LDA run on Sc4Ga2O [I4/mmm], (100) surface, 6.3 Å film (remark: doubtful: it includes the strain energy of another functional's geometry) finished: surface energy = 1.5 J/m2
PET-MAD-S 1.6 (machine-learned potential) run on rhombohedral MgZr₃ [R3̄m, no. 166], (112̄0) slab, 12.7 Å film finished: surface energy = 1.6 J/m2
r²SCAN run on cubic CoY₂Zn [Fm3̄m, no. 225], (110) slab, 7.2 Å film finished: surface energy = 1.2 J/m2
PBEsol run on TbOCl [P4/nmm], (100) surface, 3.9 Å film finished: surface energy = 0.4 J/m2
PET-OMAD-S (machine-learned potential) run on orthorhombic CdPbSnTe₃ [Imm2, no. 44], (010) slab, 9.4 Å film finished: surface energy = 0.2 J/m2
HSE06 run on cubic F₆GeSr [Fm3̄m, no. 225], (110) slab, 8.9 Å film finished: surface energy = 0.6 J/m2
MACE-MPA-0 (machine-learned potential) run on trigonal Ge₇Nb₁₀ [P3̄1m, no. 162], (112̄0) slab, 7.8 Å film finished: surface energy = 2.0 J/m2
HSE06 run on Mg3Ir2RhIn3 [P-62m], (10-10) surface, 13.2 Å film (remark: doubtful: it includes the strain energy of another functional's geometry) finished: surface energy = 1.4 J/m2
HSE06 run on Hf6CN2 [P-31m], (11-20) surface, 11.1 Å film (remark: doubtful: it includes the strain energy of another functional's geometry) finished: surface energy = 2.7 J/m2
PBEsol run on rhombohedral Cd₂HgO₃ [R3̄m, no. 166], (101̄0) slab, 5.9 Å film finished: surface energy = 0.7 J/m2
LDA run on orthorhombic CuFe₂S₃ [Pnma, no. 62], (010) slab, 14.4 Å film (remark: doubtful: it includes the strain energy of another functional's geometry) finished: surface energy = 1.1 J/m2
r²SCAN run on tetragonal MoNb₆Ru [I4/mmm, no. 139], (100) slab, 9.1 Å film finished: surface energy = 2.5 J/m2
r²SCAN run on Nb5AlSn2 [I4/mcm], (101) surface, 6.9 Å film finished: surface energy = 2.0 J/m2
HSE03 run on orthorhombic CaIn₂Pd [Cmcm, no. 63], (001) slab, 3.9 Å film (remark: doubtful: it includes the strain energy of another functional's geometry) finished: surface energy = 1.1 J/m2
r²SCAN run on tetragonal AgCu₄ [P4/nmm, no. 129], (101) slab, 10.7 Å film (remark: doubtful: this method may have relaxed the cell to another structure than the given one) finished: surface energy = 1.6 J/m2
r²SCAN run on tetragonal GeHfV [P4/nmm, no. 129], (001) slab, 7.2 Å film finished: surface energy = 2.4 J/m2
HSE06 run on monoclinic Au₂PdSn₄ [C2/m, no. 12], (110) slab, 3.9 Å film (remark: doubtful: it includes the strain energy of another functional's geometry) finished: surface energy = 0.7 J/m2
EAM (force field) run on rhombohedral Al₄Co₂Ni [R3m, no. 160], (112̄0) slab, 6.8 Å film finished: surface energy = 2.1 J/m2
HSE06 run on tetragonal Pt₂Rh₅ [I4/mmm, no. 139], (100) slab, 6.7 Å film (remark: doubtful: it includes the strain energy of another functional's geometry) finished: surface energy = 2.4 J/m2
SG4 run on tetragonal Al₄Mo₂Sc [I4/mmm, no. 139], (101) slab, 16.5 Å film (remark: doubtful: it includes the strain energy of another functional's geometry) finished: surface energy = 2.0 J/m2
PBEsol run on orthorhombic Ru₆Ti₅W [Immm, no. 71], (001) slab, 12.9 Å film finished: surface energy = 2.6 J/m2
PET-OMat-S (machine-learned potential) run on Rh2Sb [Pnma], (100) surface, 5.7 Å film finished: surface energy = 0.7 J/m2
MACE-MPA-0 (machine-learned potential) run on triclinic Au₂Cu₃Pt₂ [P1̄, no. 2], (001) slab, 12.3 Å film finished: surface energy = 1.4 J/m2
PBEsol run on rhombohedral Hf₂N₄NbTi [R3m, no. 160], (112̄0) slab, 7.8 Å film finished: surface energy = 2.8 J/m2